According to HSE06+D3, CdZnTeSe (space group R3m) has a theoretical smallest direct band-gap energy E_g,dir of 1.72 eV, a theoretical SOC-corrected band gap of 1.45 eV, a mass per unit volume of 5.78 g/cm³ and an energy above the convex hull of competing phases of 32 meV per atom.
According to HSE06, antifluorite magnesium stannide (space group Fm-3m) has a theoretical smallest direct band-gap energy E_g,dir of 2.12 eV and a theoretical SOC-corrected band gap of 0.00 eV. Experiment gives it a smallest direct gap of 1.2 eV and a band gap of 0.36 eV (indirect).
According to HSE06, trirubidium heptaphosphide (Rb3P7) (space group P-3) has a theoretical smallest direct band-gap energy E_g,dir of 2.94 eV.
According to HSE06, CsMgAs (space group P4/nmm) has a theoretical smallest direct band-gap energy E_g,dir of 1.90 eV and a theoretical SOC-corrected band gap of 1.72 eV.
According to r2SCANh, ZnWN2 (space group P6_3mc) has a theoretical smallest direct band-gap energy E_g,dir of 1.95 eV, a theoretical SOC-corrected band gap of 0.40 eV, a mass per unit volume of 10.99 g/cm³ and an energy above the convex hull of competing phases of 4 meV per atom.
According to HSE06, Ba2SF2 (space group P-3m1) has a theoretical smallest direct band-gap energy E_g,dir of 4.61 eV.
According to HSE06, Zn4TeO7 (space group F-43m) has a theoretical smallest direct band-gap energy E_g,dir of 1.56 eV and a theoretical SOC-corrected band gap of 1.52 eV.
At the HSE06 level, Sn2Ta2O7 (space group C2/c) shows a theoretical smallest direct band-gap energy E_g,dir of 2.29 eV.
At the r2SCAN+rVV10 level, Sn3As2Te2S4 (space group R-3m) shows a theoretical smallest direct band-gap energy E_g,dir of 0.14 eV.
According to HSEsol, Mg4Be7SiTe12 (space group P1) has a theoretical smallest direct band-gap energy E_g,dir of 1.72 eV, a theoretical SOC-corrected band gap of 1.40 eV, a mass per unit volume of 4.67 g/cm³ and an energy above the convex hull of competing phases of 112 meV per atom.
According to HSE06, Na2SO3 (space group P-3) has a theoretical smallest direct band-gap energy E_g,dir of 6.72 eV.
At the HSE06 level, Ca3Y2Ti3O12 (space group Ia-3d) shows a theoretical smallest direct band-gap energy E_g,dir of 5.67 eV.